monoclinic ordered Sn0.5Ge0.5Te [Cm] | DFT (PBE) | ΔHf: -0.18 eV/atom
trigonal C2HfSi2Sn [P3m1] | PW91+SOC (remark: doubtful: it includes the strain energy of another functional's geometry) | ΔHf: 0.10 eV/atom